a hydrogen-like model (on r²SCAN's band mass) gives an Alᵢ center in ordered In₁.₅Ga₀.₅O₃ (Ia3̄) (remark: a hydrogen-like estimate) a defect's donor level, below the conduction-band bottom of 0.02 eV and a defect's deepest level, from the nearer band edge of 0.21 eV. r2SCAN gives Li₂CuAs (P6₃/mmc) a volume of 14.8 Å³ per atom. r2SCAN gives PbNiF₄ (P2₁/c) a formation energy of -2.41 eV per atom. r²SCAN+rVV10 gives V5S8 (C2/m) a shear modulus of 54 GPa and a Young's modulus of 130 GPa. r2SCAN gives Bi₃RuNb₁₂O₃₆(1 0 2̄) (P1) a surface energy of 0.66 J/m². r2SCAN gives Ba24NiSn7O40 (I-4) a density of 5.90 g/cm³, an energy above competing phases of 91 meV/atom, a cohesive energy of 5.15 eV/atom and a states at Fermi level of 0.19 per eV per atom. r2SCAN gives YRu₂O₆(101̄1) (P3̄1m) a work function of 5.44 eV. PBEsol gives Ca₂In(1 0 2) (Pnma) a surface energy of 0.71 J/m². r2SCAN gives a Sᵢ center in Ta₅Rh (C2/m) a binding energy of one added S atom of -0.94 eV, a volume that one added S atom takes up of 19.0 Å³ and a change of the cell's net moment with one S atom added of 0.00 μB. r²SCAN+rVV10 gives In2Te3 (P-3m1) a density of 6.46 g/cm³, an energy above competing phases of 63 meV/atom, a cohesive energy of 2.92 eV/atom and a states at Fermi level of 0.37 per eV per atom. Experimentally, In2Te3 (F-43m) has a density of 5.8 g/cm³ and a cohesive energy of 2.72 eV per atom (heats of formation). r2SCAN predicts that HfIn(1 0 0) (P4/mmm) has a work function of 4.19 eV. r2SCAN gives Bi₁₅PtV₁₆O₆₄ (I4̄m2) a density of 6.32 g/cm³, an energy above competing phases of 33 meV/atom and a cohesive energy of 5.14 eV/atom. r2SCAN gives the (112) surface of Nb5GaSb2 (I4/mcm) a surface energy of 1.76 J/m². r2SCAN gives Sm₂PdO₄ (Cmce) (remark: 4f moments left out) a net magnetic moment of 0.00 μB per atom. r2SCAN gives CuAlP₂S₆ (R3) a density of 2.76 g/cm³, an energy above competing phases of 4 meV/atom and a cohesive energy of 3.74 eV/atom. r2SCAN gives NdIr₂Al₂ (P4/nmm) a density of 10.49 g/cm³, an energy above competing phases of -13 meV/atom and a states at Fermi level of 0.42 per eV per atom.